## MgRuP$_{2}$ (R3m)
rSCAN results
remark: doubtful: it includes the strain energy of another functional's geometry
energy of formation: -0.2 eV per atom

## PbCaZr$_{2}$O$_{6}$ (Cmmm)
GGA-PBE results
energy of formation: -2.8 eV per atom

## SnHgSeTe (R3m)
rVV10 results
energy of formation: -0.2 eV per atom

## BAl$_{7}$P$_{8}$ (R3m)
PET-MAD-S 1.6 (machine-learned potential) results
energy of formation: -0.6 eV per atom

## Sr$_{2}$OI$_{2}$ (Cmmm)
SevenNet-0 (machine-learned potential) results
energy of formation: -2.1 eV per atom

## TiW$_{7}$ (Cmmm)
MACE-MPA-0 (machine-learned potential) results
energy of formation: 0.0 eV per atom

## NaLaGe$_{2}$O$_{6}$ (I-42m)
r2SCAN meta-GGA results
energy of formation: -2.4 eV per atom

## PdCo$_{2}$ (C2/m)
DFT-LDA results
remark: doubtful: it includes the strain energy of another functional's geometry
energy of formation: 0.2 eV per atom

## Cd2Zn2S3Te (P3m1)
r2SCAN meta-GGA results
energy of formation: -0.7 eV per atom

## Fe$_{6}$PtAu (P4/mmm)
MACE-MPA-0 (machine-learned potential) results
energy of formation: 0.0 eV per atom

## Hg2SeTe (R-3m)
PET-MAD-S 1.6 (machine-learned potential) results
energy of formation: -0.1 eV per atom

## wurtzite chromium(II) selenide
DFT-LDA results
remark: doubtful: it includes the strain energy of another functional's geometry
energy of formation: 0.1 eV per atom